{"formula": "Sc4GaN5", "sg": "Immm", "xc": "OFR2", "mh* (harmonic average over directions) [m0]": 0.413}